Calculated properties

Within DFT (r2SCAN), monoclinic CuPdTe4 (P2/m) is found to have a single-crystal elastic constant C11 of 91.6 GPa, a single-crystal elastic constant C12 of 54.0 GPa, a single-crystal elastic constant C13 of 41.1 GPa, a single-crystal elastic constant C22 of 105 GPa, a single-crystal elastic constant C23 of 43.0 GPa and a single-crystal elastic constant C33 of 95.0 GPa.
monoclinic Ag3KSe2 (C2/m) was studied in DFT (r2SCAN), where its single-crystal elastic constant C46 equals 6.8 GPa.